When model 2 of the a-SiO2/a-InGaZnO4 interface with a nearby O vacancy and added F (d_int = 3.4 Å (in a-InGaZnO4, from interface #2)) is calculated with HSE06 (remark: one site in one model; not checked against measurements), the E_b(F) referenced to F interstitial 7.0 Å inside a-InGaZnO4, bound > 0, E_F = E_C of a-InGaZnO4 is 1.82 eV.